Computed values

Task: estimate the PET-MAD-S 1.6 (machine-learned potential) result for Ta3Si in I-4, tetragonal.
Answer: elastic constant C44 76.25 GPa, Poisson's ratio (Hill average) 0.304, longitudinal speed of sound in a polycrystal 4.460 km/s, transverse speed of sound in a polycrystal 2.368 km/s and elastic Debye temperature 307.7 K